DFT results

compound; symmetry; system; theory; ¹⁷O A_iso [MHz]; ¹⁷O dipolar hyperfine coupling T (A∥ = a_iso + 2T) [MHz]; C_Q(¹⁷O) [MHz]; site spin magnetisation (Voronoi-cell integration) [electrons]
InGaZnO₄; #10; substitutional hafnium on the indium site next to the oxygen self-interstitial (Hf(In)–Oᵢ), Ga and Zn ordered in rows, charge +2, spin 1/2, on the In site with 6 O at a mean 2.19 Å, about Cs symmetry, nucleus: O with 1 Zn at 2.00 Å and 3 In at 2.14 to 2.18 Å, 3.95 Å from the atom with the most spin, mean of 2 alike; PBEsol on HSE06 geometries; -1.68; -5.10; 0.91; 0.031